Calculated properties

When the S_O–V_O complex in beta-gallium oxide in #12 (O sites: CN = 3 to Ga, d_avg = 1.91 Å, and CN = 3 to Ga, d_avg = 1.91 Å, M = 1 μB (q = +1), 0 μB (q = 0), metastable at q = 0) is calculated with r2SCAN (remark: one charge is never the lowest (negative U); the host also self-traps holes; such values missed their lab check), the full width at half maximum of the emission band at 0 K for hole capture at charge 0 is 0.48 eV. We ran HISS on the V_Ge–V_Ge complex in germanium (net spin moment: 2 μB for charge -2, 1 μB for charge -3) (remark: the spin is unsure; a lower electronic state was found; such values missed their lab check) and found that its emission linewidth at 0 K for electron capture by the -2 charge state is 0.06 eV and its full width at half maximum of the emission band at 0 K for hole capture at charge -3 is 0.02 eV.